Computed values

| formula | symmetry | system | theory | remark | result | experiment |
|---|---|---|---|---|---|---|
| CrRh4CoAl2 | P4/mmm | - | DFT-r2SCAN | - | atomic volume 13.2 Å^3/atom | - |
| Mg3Bi2S2Cl8 | C2/m | - | SevenNet-l3i5+D3(BJ) (machine-learned potential) | - | wavenumber of the lowest-lying optical phonon at the Brillouin zone centre (negative if imaginary) -64.93 1/cm | - |
| TiMnLaGe2 | I-4m2, no. 119 | - | DFT (LDA) | - | wavenumber of the lowest-lying optical phonon at the Brillouin zone centre (negative if imaginary) 106.1 1/cm | - |
| CO2 | Pnma, no. 62 | - | DFT-r2SCAN | - | electron effective mass m* 0.74 m0 | - |
| C16H11IO | P1 | - | r2SCAN+D3(BJ) | doubtful | electron effective mass m* 4.89 m0 | - |
| NaCuCdS2 | P3m1 | at 3 GPa | r2SCAN+rVV10 | doubtful | directional harmonic mean hole mass ⟨1/mh*⟩⁻¹ 0.368 m0 | - |
| CrNb3TiN5 | Imm2, no. 44 | - | DFT-PBEsol | - | N(E) within ~0.2 eV of EF 0.446 states/eV per atom; spin polarisation of the electronic states near the Fermi level 7.45 %; maximum site-projected spin moment 1.881 μB | - |
| Fe8V3Mg | R3m, no. 160 | at the lattice parameters of MgTa3Fe8 | DFT-r2SCAN | doubtful | mean nearest-neighbour (NN) spacing 2.540 Å; avg. NN distance at the V site (16 neighbors) 2.866 Å | - |
| Mg3HgSe2Te2 | Amm2 | - | DFT-r2SCAN | - | ΔHf -0.98 eV per atom | - |
| LiNCO | R3m | - | vdW-DF2 | - | wavenumber of the lowest-lying optical phonon at the Brillouin zone centre (negative if imaginary) 94.86 1/cm | - |
| C16H11ClO | P1, no. 1 | - | PBEsol+D3(BJ) | - | theoretical energy band gap 2.15 eV | - |
| NaBaP | F-43m | - | DFT-PBEsol | - | wavenumber of the lowest-lying optical phonon at the Brillouin zone centre (negative if imaginary) 142.8 1/cm; onset of the high-absorption region (α ≥ 10/μm) 1.917 eV; reflectance R at λ = 589 nm 30.78 %; 589 nm refractive index 3.369; Im(ñ) at 589 nm 0.616; 193 nm refractive index 1.022 | - |
| AgScSi | P-62m, no. 189 | - | MACE-MPA-0 (machine-learned potential) | - | atomic volume 18.0 Å^3/atom | - |
| ordered PuIn0.5Ga0.5 | P4/mmm, no. 123 | - | DFT-PBEsol | - | Debye characteristic temperature from elastic data 205.6 K | - |
| WRhNi2 | P4/mmm | - | PET-OMat-S (machine-learned potential) | - | atomic volume 12.9 Å^3/atom | - |
| scheelite-type VYO4 | - | -4.5% axial strain along [001] at fixed cross-section | DD-RSH-CAM | - | theoretical smallest valence-to-conduction band gap at the same k-point 5.745 eV | unstrained VYO4 (I41/amd): band gap = 3.5 eV |